Computed values

hydrogen-passivated Si(100)-2×1 surface with one hydrogen atom on each dimer atom, etch step (*Si)2(*SiH)CH + HCl(g) → (*Si)(*SiH)CH2 + *SiCl (HCl breaking the C-Si back bond; C in place of the reacting Si atom), 1.18 nm² cell
functional: transition-state theory on HSE06-D3(BJ)//r²SCAN+rVV10 with a ωB97M-V cluster correction
remark: r2SCAN+rVV10 missed its lab check on barriers
base-10 logarithm of the reaction rate in s⁻¹ per unoccupied site, starting from the gaseous reactant at 1 Torr and 25 °C: -17.1
base-10 logarithm of the reaction rate in s⁻¹ per unoccupied site, starting from the gaseous reactant at 1 Torr and 250 °C: -8.5
base-10 logarithm of the reaction rate in s⁻¹ per unoccupied site, starting from the gaseous reactant at 1 Torr and 600 °C: -3.8
log10(k/s⁻¹) for barrier crossing from the adsorbed state at 25 °C: -11.3
log10(k/s⁻¹) for barrier crossing from the adsorbed state at 250 °C: -1.3

α-cristobalite SiO2(101) with 4.9 single silanols per nm², reaction O-Zr(NMe2)3* + NH3 → O-Zr(NH2)(NMe2)2* + HNMe2 (co-reactant's ligand exchange; following O-H* + Zr(NMe2)4 → O-Zr(NMe2)3* + HNMe2; the grafted Zr is bonded to one O and one OH of the surface), 1.63 nm² cell
functional: transition-state theory on rev-vdW-DF2//r²SCAN+rVV10
remark: r2SCAN+rVV10 missed its lab check on barriers; a barrierless path may exist; a lower path may exist
log₁₀ of the rate of crossing the barrier from the gas, per free site, in s⁻¹, at p = 1 Torr and T = 100 °C: -4.6
log₁₀ of the rate of crossing the barrier from the gas, per free site, in s⁻¹, at p = 1 Torr and T = 200 °C: -3.3
log₁₀ of the rate of crossing the barrier from the gas, per free site, in s⁻¹, at p = 1 Torr and T = 300 °C: -2.4
log₁₀ of the rate of crossing the barrier from the gas, per free site, in s⁻¹, at p = 1 Torr and T = 400 °C: -1.8
log10(k/s⁻¹) from the adsorbed state at 100 °C: -1.1
log10(k/s⁻¹) from the adsorbed state at 200 °C: 1.7